Simulation summary

crystal	space group	system	experimental value	theory	remark	result
NaLi2Sb	Fm-3m	-	-	an optimally tuned hybrid (PBE-based, with a spin-orbit correction)	-	min. direct gap minus Eg (optimally tuned hybrid DFT) 1.33 eV
(110)-oriented MgSiAsP surface	I2_12_12_1	-	-	r²SCAN+rVV10	-	electron affinity (semilocal DFT) 4.00 eV; ionization potential (semilocal DFT) 5.48 eV
intermetallic NbCo5	F-43m	-	-	r²SCAN	-	bulk modulus 205 GPa
(110)-oriented intermetallic NiGaSn surface	F-43m	spin-paired calculation	-	r²SCAN+rVV10	-	WF 4.7 eV
YGa15As12P4	R3m	-	-	r²SCANh	-	average volume per atom 23 A^3/atom
lead titanium oxide PbTi3O7	P2_1/m	-	density 5790 kg/m³ (monoclinic)	HSE	-	computed minimum direct band gap 3.79 eV; computed band gap in the presence of spin-orbit coupling 3.42 eV; D_calc 5.77 g/cm3; decomposition energy (negative if stable) -3 meV/atom
copper rhodium tin sulfide CuRhSnS4	P4_122	(101)-oriented surface	-	r²SCAN	may be polar	surface energy per unit area 0.8 J/m²
Sr(NO3)2	Pa-3	-	-	the Bethe-Salpeter equation (on r²SCAN's bands)	-	Bethe-Salpeter binding energy Eb of the first singlet exciton 4.185 eV; energy of the first bright exciton relative to the lowest singlet exciton 2802 meV; energy of the first non-dark singlet exciton relative to the lowest singlet 2604 meV; singlet–triplet energy gap ΔEST 405.0 meV
calcium titanium oxide Ca2TiO4	I4/mmm	-	-	r²SCAN	-	D_calc 3.68 g/cm3; decomposition energy (negative if stable) 43 meV/atom; E_coh 6.23 eV/atom
(010)-oriented CuGeAsS surface	Pmn2_1	-	-	r²SCAN	-	r²SCAN adsorption energy E_ads of molecularly adsorbed H2 -0.08 eV
yttrium technetium fluoride Y11TcF36	P1	-	-	r²SCAN	-	average volume per atom 11 A^3/atom
magnesium hafnium nitride MgHf2N3	Pnma	-	-	r²SCAN+rVV10	-	average volume per atom 11 A^3/atom